DFT results

Q: What does r²SCAN+U+rVV10 give for Ag<sub>2</sub>MnSnBr<sub>6</sub> (silver manganese tin bromide) in R-3?
A: The electron density of states mass is 3.7 m_e, the effective density of conduction states at 300 K is 1.8e+20 per cm³, the distance to the next conduction band of its spin is 0.08 eV, the hole mass is 2.4 m_e, the hole density of states mass is 4.3 m_e and the effective density of valence states at 300 K is 2.3e+20 per cm³.

Task: estimate the r²SCAN+U+rVV10 result for FeHCl<sub>4</sub> in P2<sub>1</sub>/m.
Answer: electron density of states mass 20 m_e, effective density of conduction states at 300 K 2.3e+21 per cm³, distance to the next conduction band of its spin 0.00 eV, hole mass 8.8 m_e, hole density of states mass 9.9 m_e and effective density of valence states at 300 K 7.8e+20 per cm³